Computed values

Formula & Space group & System & Method & Result & experiment \\
\hline
SiO$_2$(110) surface & C222$_1$, No. 20 & t$_{film}$ = 13.1 Å & HSE06@PBE & electron affinity 4.18 eV & SiO2 (amorphous): electron affinity = 0.9 eV (298 K) \\
Hf$_2$Zr$_2$TiN$_5$ & C2/m, No. 12 & neutral vacancy on the hafnium sublattice, 30-atom simulation cell & PBEsol & electronic density of states near the Fermi level (within about 0.4 eV) 0.274 states/eV per atom & - \\